Simulation summary

When Cs2MgSn (Cmcm) is calculated with BEEF-vdW, the polycrystalline shear modulus in the Voigt-Reuss-Hill approximation is 4.34 GPa, the aggregate Young's modulus Y (VRH) is 11.23 GPa, the highest Γ-point phonon frequency of the simulation cell is 274.3 1/cm, the VRH Poisson's ratio is 0.293, the polycrystalline longitudinal sound velocity is 2.107 km/s and the polycrystalline transverse sound velocity is 1.139 km/s.
When Mn2NiO8 (P-3) is calculated with LDA+U+SOC, the effective mass of electrons is 1.75 m_0.
We ran r²SCAN on Ni$_2$AuAgSn$_4$ (C2/m) and found that its cell volume per atom is 20 Å³ per atom.
When SnPbGe$_3$Si (Cm) is calculated with r²SCAN, the electronic DOS in a window of about ±0.4 eV centered on the Fermi energy is 0.067 states/eV per atom and the energy of mixing ΔE$_{mix}$ (reference states: SnGe$_4$Si and SnPb$_4$Si, both in space group Cm) is 58.36 meV/atom.